Calculated properties

Calculations on a (001)-oriented slab of CsNaS₂Zn (about 8 Å thick (on the ordered crystal's own axes)) with GGA-PBEsol yield an ionization energy of 4.4 eV.
In the lab, O2Si (amorphous) shows an ionisation energy of 9.4 eV. Calculations on alpha-cristobalite O₂Si(001) surface (7.0 Å film) with GGA-PBEsol yield an ionization energy of 8.1 eV.
With HSE, we obtain for double perovskite Ba₂CaO₆W(110) surface (space group Fm-3m) (11.8 Å film) an ionization energy of 6.0 eV.
Calculations on the (001) surface of Gd2S3-type Y2O3 (space group Pnma) (12.8 Å film) with HSEsol yield an ionization energy of 5.1 eV.
With BEEF-vdW, we obtain for a sheet of LuH2Br (space group R-3m) (2 layers) an ionization energy of 5.3 eV.
Calculations on Bi₂F₂OSr₂Ti₂(100) surface (space group I4/mmm) (4.1 Å film) with DFT-LDA yield an ionization energy of 3.3 eV.
With rVV10, we obtain for an isolated sheet of Bi₂GaSb₃Te₉ (space group Cm) (1 layer) (remark: doubtful) an ionization energy of 5.2 eV.
With GGA-PBEsol, we obtain for AuLiS₂(100) surface (space group C2/m) (16.8 Å film) an ionization energy of 5.7 eV.
Calculations on the (010) surface of Ca2ScSbO6 (space group P21/c) (5.6 Å film) with DFT-LDA yield an ionization energy of 5.6 eV.
Experiment gives HgSe (F-43m) an ionisation energy of 5.8 eV (photoelectric threshold). Calculations on HgSe(100) surface (space group Pmmn) (4.3 Å film) with r²SCAN yield an ionization energy of 5.7 eV.
Calculations on ordered AgCl₀.₅Br₀.₅(010) surface (space group Fmm2) (17.7 Å film) with r²SCAN yield an ionization energy of 6.4 eV.
With GGA-PBEsol, we obtain for an isolated sheet of AsP an ionization energy of 5.7 eV.
With r²SCAN, we obtain for a (11-20)-oriented slab of CrLiSe₂ (about 7 Å thick ({110} on the underlying cubic axes)) an ionization energy of 5.0 eV.
Calculations on S₄VZr(010) surface (space group Pc) (6.0 Å film) with GGA-PBEsol yield an ionization energy of 5.6 eV.
With r²SCAN, we obtain for AsBa₂SbZn(010) surface (space group P2₁/m) (11.5 Å film) an ionization energy of 3.7 eV.
With r²SCAN+D4, we obtain for ordered AlP₀.₅As₀.₅(11-20) surface (space group R-3m) (7.2 Å film) an ionization energy of 4.9 eV.